Simulation summary

hexagonal silicon carbide [P63mc, No. 186], (0001) cleavage with H occupying interstitial sites on the fracture plane, 4H, 6.1 H/nm² = 1 H per 2 primitive in-plane cells, charge-neutral supercell, cut across a 1.89 Å gap between atomic planes, Si termination on one face and C on the other by DFT-r2SCAN (remark: on a k-mesh that may miss the band edges) -> theoretical Eg (rigid opening δ = 2.2 Å) 0.00 eV
bare InAs(110), etch step (*AsH)(*Cl)InCl2 → the surface without it + InCl3(g) (InCl3 leaving; once the site has reacted with 3 HCl), 1.57 nm² cell by r²SCAN+rVV10 (remark: it's only for a move to another site; the saddle may be that of another motion) -> QTAIM charge of the reacting As atom in the transition state -0.27 e, QTAIM charge of the reacting Cl atom in the transition state -0.65 e
hydroxylated α-Al2O3(1-102) surface with 4.1 terminal and 4.1 bridging OH groups per nm², band of the O-H stretch of hydrogen-bonded OH bonded to three Al (4 modes per cell) at the reacting site before the step O-H* + HfCl4 → O-HfCl3* + HCl, lateral cell size 1.2 nm² by rev-vdW-DF2 (remark: such values missed their lab check in r2SCAN+rVV10) -> mean harmonic wavenumber weighted by IR intensity 2676 cm⁻¹
F on O's site in amorphous Ga-Zn oxide (Ga:Zn = 2:1), charge -1, as a fluoride ion, with two electrons trapped near it, with F bonded to Ga at 1.91 Å, Zn at 2.06 Å by DFT-r2SCAN (remark: a learned potential made the glass) -> largest harmonic vibrational wavenumber with only the defect atoms free to move 417 cm⁻¹, Bader effective charge of that F -0.80 e